DFT results

Q: What does PBEsol give for AgInSeTe (space group R$\bar{3}$m) (remark: without LO-TO splitting)?
A: The highest phonon wavenumber at q = 0 (without LO–TO splitting) is 176 1/cm.

Q: What does r2SCAN+rVV10 give for Ru$_{2}$Co$_{2}$PtNi intermetallic (space group P4/mmm)?
A: The N(E) within ~0.2 eV of E$_{F}$ is 0.990 states/eV per atom, the spin polarization P close to the Fermi level is 4.73 % and the maximum local spin moment is 2.141 μB.

Task: estimate the PBEsol result for BaMgCu$_{2}$P$_{2}$ (barium magnesium copper phosphide) (space group P$\bar{3}$m1) ((11$\bar{2}$0) plane strained biaxially by -1%).
Answer: N(E) within ~0.2 eV of E$_{F}$ 0.103 states/eV per atom, strain energy 1.847 meV/atom and mean in-plane normal stress in the tension-positive convention -1.671 GPa

Q: What does r2SCAN give for MgCdZn$_{2}$S$_{4}$ (magnesium cadmium zinc sulfide) (space group I$\bar{4}$2m) (remark: without LO-TO splitting)?
A: The highest phonon wavenumber at q = 0 (without LO–TO splitting) is 372 1/cm.

Q: What does rVV10 give for S$_{7}$Se$_{3}$Sn$_{3}$V$_{2}$ (space group P3m1)?
A: The lowest zone-centre optic mode frequency (negative when imaginary) is -80.01 1/cm.

Task: estimate the HSE06 result for AgZr6Al (space group P4/mmm) (on the lattice of MgZr6Al).
Answer: N(E) within ~0.2 eV of E$_{F}$ 0.865 states/eV per atom

Q: What does r2SCAN+D3(BJ)-ATM give for Rh$_{3}$Cu$_{6}$In$_{2}$Sn intermetallic (space group C2/m)?
A: The N(E) within ~0.4 eV of E$_{F}$ is 0.288 states/eV per atom and the mixing energy relative to RhCu$_{2}$In and RhCu$_{2}$Sn in the P4/mmm structure is -8.570 meV/atom.

Task: estimate the r2SCANh result for NaSScSe (space group R3m).
Answer: calculated direct gap E$_{g}$,dir 3.215 eV

Q: What does HSE06 give for Co$_{2}$Al$_{3}$ intermetallic (space group I4/mmm)?
A: The incompressibility is 149 GPa.

Task: estimate the WC result for CdMg$_{2}$Se$_{2}$Te (space group Cmc2$_{1}$) (uniaxial [100] strain of -1%).
Answer: strain energy 0.347 meV/atom and σ (uniaxial, tension positive) -0.384 GPa

Q: What does GAM give for Na$_{2}$CsNbO$_{4}$ (sodium cesium niobium oxide) (space group I$\bar{4}$2m)?
A: The volume is 19 Å³/atom.

Task: estimate the r2SCAN result for Cd$_{2}$Zn$_{3}$S$_{5}$ (cadmium zinc sulfide) (space group R3m).
Answer: lowest zone-centre optic mode frequency (negative when imaginary) 31.81 1/cm, Tr(κ$_{L}$)/3 at 300 K 7.350 W/mK, κ$_{lat}$ ⊥ c at 300 K 8.496 W/mK and average lattice thermal conductivity of the isotopically pure crystal at 300 K 7.595 W/mK

Task: estimate the PET-OMAD-S (machine-learned potential) result for AgIn$_{2}$Ga intermetallic (space group Cm) (remark: without LO-TO splitting).
Answer: highest phonon wavenumber at q = 0 (without LO–TO splitting) 176 1/cm

Task: estimate the r2SCAN result for AsGa$_{2}$Sb (space group P3m1) (uniaxial ε_[11$\bar{2}$0] = +2.4%, ε$_{⊥}$ = 0).
Answer: lowest zone-centre optic mode frequency (negative when imaginary) 40.61 1/cm

Q: What does r2SCAN give for GaAlSb2 (space group Pmn21)?
A: The mass density is 4.845 g cm⁻³, the average nearest-neighbor distance ⟨d$_{NN}$⟩ is 2.659 angstrom, the cell length a is 4.339 angstrom, the unit cell dimension b is 7.513 angstrom, the c lattice constant is 7.154 angstrom and the avg. NN distance at the Sb site (4 neighbors) is 2.665 angstrom.

Task: estimate the LDA+SOC result for Cd$_{3}$FeCu$_{2}$O$_{6}$ (cadmium iron copper oxide) (space group C2/m).
Answer: magnetic moment per atom 0.3 Bohr magnetons per atom